At the PBEsol+D3(BJ) level, Ba₂Ca₂Ag₄TeS₃F₄ (I4mm) shows an electron band mass of 0.29 m_e. At the mBEEF level, a sheet of Hf3TiS5Se3 (Cm) (2 layers) shows an electron band mass of 0.59 m_e.